Task: estimate the DFT-PBEsol result for a W atom occupying a vanadium lattice site in VCr2AlB4 in Pmmm, orthorhombic (1 in 4).
Answer: density of states within about 0.4 eV of the Fermi energy 0.378 states/eV per atom

Q: What does DFT-r2SCAN give for a neutral C-site vacancy (site 2 of 2) in ordered Ta2.5Nb1.5CN in P3m1, trigonal (48-atom cell)?
A: The density of states within about 0.4 eV of the Fermi energy is 0.414 states/eV per atom.

Q: What does SG4 give for Pa3As4 in I-43d, cubic?
A: The density of states within about 0.4 eV of the Fermi energy is 1.463 states/eV per atom.

Q: What does AM05 give for a neutral interstitial N atom in Au6Si in P4/mmm, tetragonal (28-atom cell)?
A: The density of states within about 0.4 eV of the Fermi energy is 0.302 states/eV per atom.

Task: estimate the WC result for Nb4W3C3N4 in P3m1, trigonal.
Answer: density of states within about 0.4 eV of the Fermi energy 0.197 states/eV per atom

Q: What does DFT-r2SCAN give for an Y atom occupying a Hf lattice site in HfNiP in Pnma, orthorhombic (1 in 8)?
A: The density of states within about 0.4 eV of the Fermi energy is 0.458 states/eV per atom.

Q: What does DFT-PBEsol give for a neutral Pt-on-Si antisite (site 1 of 3) in La2Pt3AuSi4 in P-4m2 (30-atom cell)?
A: The density of states within about 0.4 eV of the Fermi energy is 0.506 states/eV per atom.

Q: What does HSE12s give for a neutral Mn-site vacancy in MnPd3 in P63/mmc, hexagonal (24-atom cell)?
A: The density of states within about 0.4 eV of the Fermi energy is 0.431 states/eV per atom, the spin polarization near the Fermi level is -58.46 %, the total spin magnetic moment of the cell is 27.45 μB and the largest atomic spin magnetic moment is 4.582 μB.

Q: What does r2SCAN+rVV10 give for a Mn atom occupying an Au lattice site in NbAu2 in P6/mmm, hexagonal (1 in 18)?
A: The density of states within about 0.4 eV of the Fermi energy is 0.423 states/eV per atom, the spin polarization near the Fermi level is -24.98 % and the largest atomic spin magnetic moment is 3.904 μB.

Q: What does DFT-r2SCAN give for a Ti atom occupying a Cu lattice site in khatyrkite (Al2Cu) (25% Ti)?
A: The density of states within about 0.4 eV of the Fermi energy is 0.406 states/eV per atom.

Task: estimate the DFT-PBEsol result for Mo5RuIrAl in Pmm2.
Answer: density of states within about 0.4 eV of the Fermi energy 0.620 states/eV per atom

Q: What does DFT-r2SCAN give for N substituting for C (site 6 of 6) in Ta2NbSi3C6 in P3m1 (1 in 24)?
A: The density of states within about 0.4 eV of the Fermi energy is 0.149 states/eV per atom.

Task: estimate the DFT-r2SCAN result for a Pt atom occupying a Rh lattice site (next to 6 Rh and 6 Sn) in Rh5Sn3 in Cmmm, orthorhombic (1 in 20).
Answer: density of states within about 0.4 eV of the Fermi energy 0.468 states/eV per atom

Q: What does r2SCAN+rVV10 give for a neutral Co-site vacancy in Co2Pt5Ni5 in C2/m, monoclinic (36-atom cell)?
A: The density of states within about 0.4 eV of the Fermi energy is 0.931 states/eV per atom, the spin polarization near the Fermi level is -61.24 %, the total spin magnetic moment of the cell is 29.14 μB and the largest atomic spin magnetic moment is 2.256 μB.

Task: estimate the DFT-HSE06 result for Ti3Ta2NbRu6 in I4/mmm.
Answer: density of states within about 0.4 eV of the Fermi energy 0.708 states/eV per atom

Task: estimate the DFT-PBEsol result for Ti2GaC in R3m, rhombohedral.
Answer: density of states within about 0.4 eV of the Fermi energy 0.413 states/eV per atom, isotropic shear modulus μ (Hill approximation) 111.3 GPa, Hill-averaged Young's modulus 267.3 GPa, elastic modulus C11 319.1 GPa, elastic modulus C12 76.03 GPa and elastic modulus C13 66.75 GPa